DFT results

| formula | symmetry | system | theory | γ_surf [J/m^2] |
|---|---|---|---|---|
| (010) Au₄InSn₂ surface | No. 55 | 5.2 Å film | GGA-PBEsol | 0.68 |